{"compound": "monoclinic SrNb(PO₄)₂", "space_group": "C2/m, no. 12", "method": "DFT-r2SCAN", "magnitude of C_Q(Nb) [MHz]": 73.5, "highest Nb NQR frequency [MHz]": 12.0, "P-site V_zz [×10²¹ V/m²]": -3.34, "EFG asymmetry parameter η at the P site": 0.60}
{"compound": "CsCdPuCl6", "space_group": "Imma", "method": "r2SCAN+U", "calculated energy gap [eV]": 1.9}
{"compound": "tetragonal UCu₄Al₈", "space_group": "I4/mmm, no. 139", "method": "DFT-r2SCAN", "U-site μ_spin magnitude (incl. SOC) [μB]": 2.31}
{"compound": "SmAuPb", "space_group": "P63/mmc", "method": "DFT-r2SCAN", "Pb-site V_zz [×10²¹ V/m²]": -5.51, "EFG asymmetry parameter η at the Pb site": 0.00}